{"compound": "monoclinic LaNbO₄", "method": "r²SCAN", "lowest q = 0 optical phonon frequency ν_opt (minus sign if imaginary) [cm-1]": 92.36, "one-third of the trace of the high-frequency dielectric tensor": 4.412, "orientationally averaged refractive index in the long-wavelength limit": 2.101, "experimental value": "refractive index = 2.105 (at 589 nm, middle principal value)"}
{"compound": "GeSiN₂O", "space_group": "Cc", "method": "HSE06", "calculated Eg [eV]": 5.57}
{"compound": "Lu3ScB8", "space_group": "P6/mmm", "system": "+2% biaxial strain in the (11-20) plane", "method": "HSE06", "V/N [A^3/atom]": 11.3}
{"compound": "FeCu₄S₄", "space_group": "I4̄2m", "system": "P = 1.5 GPa", "method": "r²SCAN", "remark": "without LO-TO splitting", "highest-frequency Γ mode without LO–TO splitting [cm-1]": 381}